CsLiCdP2O7 (space group Pmc21) by r²SCAN => electrons per atom (filled shells, O 2p) 5.1, band centre from the valence band top (filled shells, O 2p) -2.58 eV
DyCu(TeO3)2Cl (space group P21/c) by r2SCAN+U => electrons per atom (filled shells, Te 5p) 1.9, band centre from the valence band top (filled shells, Te 5p) -4.22 eV, electrons per atom (filled shells, Cl 3p) 5.7, band centre from the valence band top (filled shells, Cl 3p) -0.98 eV, electrons per atom (filled shells, O 2p) 5.0, band centre from the valence band top (filled shells, O 2p) -2.79 eV
Li2HgGeO4 (space group I-42m) by r²SCAN => electrons per atom (filled shells, Hg 5d) 9.9, band centre from the valence band top (filled shells, Hg 5d) -4.93 eV, electrons per atom (filled shells, Ge 4s) 0.5, band centre from the valence band top (filled shells, Ge 4s) -6.76 eV, electrons per atom (filled shells, Ge 4p) 1.0, band centre from the valence band top (filled shells, Ge 4p) -3.80 eV
Ta4MoAs4 (space group I4/m) by r²SCAN => electrons per atom (filled shells, Ta 5d) 4.1, band centre from the Fermi level (filled shells, Ta 5d) -2.87 eV, electrons per atom (filled shells, Mo 4d) 5.3, band centre from the Fermi level (filled shells, Mo 4d) -2.84 eV, electrons per atom (filled shells, As 4s) 1.6, band centre from the Fermi level (filled shells, As 4s) -11.66 eV
Ba3OsN3 (space group P63/m) by r²SCAN => electrons per atom (filled shells, Ba 5p) 6.0, band centre from the valence band top (filled shells, Ba 5p) -13.70 eV, electrons per atom (filled shells, Os 5d) 5.9, band centre from the valence band top (filled shells, Os 5d) -4.18 eV, electrons per atom (filled shells, N 2p) 4.3, band centre from the valence band top (filled shells, N 2p) -3.68 eV
tetragonal La4Ni3O10 by r2SCAN+U => electrons per atom (filled shells, O 2p) 4.9, band centre from the Fermi level (filled shells, O 2p) -3.25 eV
Sr3Pt3Ga2 (space group Pnma) by r²SCAN => electrons per atom (filled shells, Pt 5d) 9.3, band centre from the Fermi level (filled shells, Pt 5d) -3.04 eV, electrons per atom (filled shells, Ga 4s) 1.4, band centre from the Fermi level (filled shells, Ga 4s) -6.51 eV, electrons per atom (filled shells, Ga 4p) 2.5, band centre from the Fermi level (filled shells, Ga 4p) -2.86 eV
RbAlTe2 (space group I4/mcm) by r2SCAN+rVV10 => electrons per atom (filled shells, Rb 4p) 6.0, band centre from the valence band top (filled shells, Rb 4p) -10.99 eV, electrons per atom (filled shells, Al 3p) 1.8, electrons per atom (filled shells, Te 5s) 1.7, band centre from the valence band top (filled shells, Te 5s) -10.19 eV, electrons per atom (filled shells, Te 5p) 4.7